C interstitial at the Σ3 (111)[1-10] symmetric tilt grain boundary in CsCl-type NiAl, one solute atom per 0.57 nm²
functional: DFT (r2SCAN)
remark: not checked against measurements
ΔE_seg for the preferred segregation site, vs an interstitial site in bulk NiAl (<0 = bound): -1.32 eV